compound, system, theory, A(¹³C) principal value (smallest in magnitude) [MHz], A(¹³C) principal value (second largest in magnitude) [MHz], A(¹³C) principal value (largest in magnitude) [MHz], core spin-polarisation contribution to the ¹³C Fermi contact term [MHz]
diamond (carbon), "complex formed by a Mg substitutional and a C vacancy (Mg_C–v_C), charge -3, spin 1/2, about Ci symmetry, nucleus: C with 4 C at 1.53 to 1.55 Å, 3.86 Å from the atom with the most spin, mean of 2 alike", HSE, 5.42, 5.49, 9.82, -1.26
4H-silicon carbide, "complex formed by vanadium incorporated on the Si sublattice and a C vacancy defect, 4H polytype, charge 0, spin 1/2, on the hexagonal site of C and the hexagonal site of Si, about Cs symmetry, nucleus: C with 4 Si at 1.87 to 1.89 Å, 3.46 Å from the atom with the most spin, mean of 2 alike", HSE, -12.3, -12.6, -18.0, 1.88